- monoclinic magnesium cadmium zinc oxide (MgCd2Zn3O6) in Cm, #8: MACE-MPA-0+D3(BJ) (machine-learned potential) volume 13.4 Å³/atom
- CuHfF6 in P-1: PBEsol volume 15.7 Å³/atom
- rhombohedral sodium bismuth selenide (NaBiSe2) in R-3m, #166: PET-OMat-S (machine-learned potential) volume 27.6 Å³/atom
- monoclinic tantalum tungsten nitride (TaWN2) in Cm, #8: MACE-MPA-0 (machine-learned potential) (remark: doubtful: it relaxed to a cell whose proportions differ from the given one's by over 8%) volume 12.1 Å³/atom